reaction Ir(C2H4)2Cp(g) + 5/2 H2(g) → Ir(s) + 9/2 C2H4(g)
functional: RPBE//rev-vdW-DF2
remark: this method missed its lab check, putting depositions too far uphill
electronic reaction energy: -0.77 eV
reaction free energy with each gas at 1 bar (200 °C): -1.74 eV
reaction free energy with each gas at 1 bar (300 °C): -1.99 eV
reaction free energy with each gas at 1 bar (400 °C): -2.23 eV

loss of one H atom from adsorbed HCOOH to the Ru(0001) surface, leaving HCOO* and H*, at a CO precoverage of 9.8 per nm², slab cell with a surface area of 1.02 nm²
functional: optB88-vdW//rev-vdW-DF2
remark: not checked against measurements
reaction energy (each species adsorbed separately): -0.38 eV

amorphous indium zinc oxide with an atomic In:Zn ratio of 1:1, In atom (bonded to 6 O; 2.59 Å from the defect) at interstitial H (charge +1; as a hydroxyl; nearest metals In at 2.6 Å, Zn at 2.6 Å, In at 2.7 Å, In at 2.9 Å and In at 3.0 Å)
functional: DFT-r2SCAN
remark: not checked against measurements; a learned potential made the glass; includes a lasting rearrangement of the glass; without the cell's charged background, about 0.2 eV higher per unit of positive charge; with the core hole its sign may differ
initial-state In 1s binding-energy shift (relative to its element's mean in the defect-free film): -0.19 eV
initial-state In 1s binding-energy shift (relative to the same atom without the defect): 0.07 eV

α-quartz silica (P3₂21, No. 154), Fe interstitial (Feᵢ), ground-state configuration in each charge state
functional: DFT-HSE06
remark: energies and stresses disagree on it; not checked against measurements
pressure coefficient of the transition level's height above the valence band (+2/+1): 59 meV/GPa
pressure coefficient of the transition level's depth below the conduction band (+2/+1): 46 meV/GPa

a-InGaZnO (In:Ga:Zn = 3:1:2), O atom (bonded to 1 In and 3 Zn; 3.02 Å from the defect) at an O vacancy (charge 0; the missing O was bonded to 1 In, 1 Ga and 2 Zn; nearest metals Ga at 1.7 Å, In at 1.9 Å, Zn at 2.4 Å, Zn at 2.9 Å and Zn at 2.9 Å)
functional: HSE06 on r2SCAN geometries
remark: such values missed their lab check; a learned potential made the glass; includes a lasting rearrangement of the glass
quadrupole coupling C_Q of ¹⁷O: 4.78 MHz

the gas-phase reaction ScCl3(PH3) → ScCl3 + PH3
functional: ωB97M(2)//PBE0-D3(BJ)
remark: not checked against measurements
bond dissociation enthalpy at 298 K: 91.4 kJ/mol

HfO2 (Pca21), C on O's site next to Ti on Hf's site, in its lowest form at each charge
functional: DFT-r2SCAN
remark: the pair may not be bound; not checked against measurements
relaxation volume (charge -3, Fermi level at the valence band top): 10.8 Å³
relaxation volume (charge -3, Fermi level at the conduction band bottom): 5.4 Å³

diamond cubic silicon, O–Zn complex (Oᵢ–Zn_Si), charge -1, spin 1/2, about Cs symmetry, nucleus: Si with 4 Si at 2.36 to 2.37 Å, 3.87 Å from the atom with the most spin, mean of 2 alike
functional: PBEsol on HSE06 geometries
remark: the isotropic part lacks core polarization
isotropic ²⁹Si hyperfine coupling a: -19.2 MHz
axial ²⁹Si hyperfine coupling b (A∥ = a + 2b): -3.35 MHz

reaction Mo(cyclo[C(CH2CH2)CHCHCHCH])(EtCp)* → Mo(EtCp)* + cyclo[C(CH2CH2)CHCHCHCH]* on Mo(110)
functional: r2SCAN+rVV10//rev-vdW-DF2
remark: the same calculation in rev-vdW-DF2 missed its lab check
activation barrier from the adsorbed reactant: 0.70 eV

WF₅⁺ + OH + 2e⁻ channel in electron ionization of gas-phase WF₅(OH)
functional: PBE0-D3(BJ)//ωB97X-D3(BJ)
remark: not checked against measurements
thermochemical threshold energy at 0 K: 13.06 eV

the gas-phase ion-pair formation e⁻ + CaBr2 → CaBr⁺ + Br⁻ + e⁻
functional: B2GP-PLYP-D3(BJ)//ωB97X-D3(BJ)
remark: not checked against measurements
thermochemical threshold energy at 0 K: 7.06 eV

amorphous-phase Ga₂O₃, O atom (bonded to 3 Ga; 3.39 Å from the defect) at an O vacancy holding one H (charge +1; as H on metal; the missing O was bonded to 3 Ga; nearest metals Ga at 1.7 Å, Ga at 1.9 Å, Ga at 2.5 Å, Ga at 3.1 Å and Ga at 3.5 Å)
functional: HSE06 on r2SCAN geometries
remark: such values missed their lab check; a learned potential made the glass
quadrupole coupling C_Q of ¹⁷O: 5.97 MHz

amorphous gallium zinc oxide with an atomic Ga:Zn ratio of 1:5, O atom (bonded to 1 Ga and 2 Zn; 3.91 Å from the defect) at an O vacancy (charge 0; the missing O was bonded to 1 Ga and 2 Zn; nearest metals Ga at 1.6 Å, Zn at 1.6 Å, Zn at 1.7 Å, Zn at 3.2 Å and Ga at 3.3 Å)
functional: HSE06 on r2SCAN geometries
remark: such values missed their lab check; a learned potential made the glass
quadrupole coupling C_Q of ¹⁷O: 4.08 MHz

titanium disilicide (Fddd, No. 70), Cr on the Si site (Cr_Si), lattice parameters ordered a < b < c
functional: RPBE
remark: it's magnetic in only some functionals
local magnetic moment of the Cr defect atom along the cell's: 1.97 μB

Ge-doped wurtzite Al₀.₆₇Sc₀.₃₃N with Ge on 6.25% of cation sites and charge-compensating vacancies on 2.08% of cation sites, cell and ions relaxed to zero stress, single Al₂₈Sc₁₆Ge₃N₄₈ SQS cell
functional: r2SCAN+rVV10
longitudinal sound speed along c at open circuit: 8.50 km/s

gaseous C2H, name: ethynyl radical
functional: ωB97X-D3(BJ)
harmonic wavenumber (mode 1 of 4 in ascending order): 503 cm-1
harmonic wavenumber (mode 2 of 4 in ascending order): 504 cm-1
harmonic wavenumber (mode 3 of 4 in ascending order): 2124 cm-1
harmonic wavenumber (mode 4 of 4 in ascending order): 3466 cm-1